## CaLa<sub>2</sub>Ag<sub>6</sub> (#191)
DFT (PBEsol) results
bulk elastic modulus: 57 GPa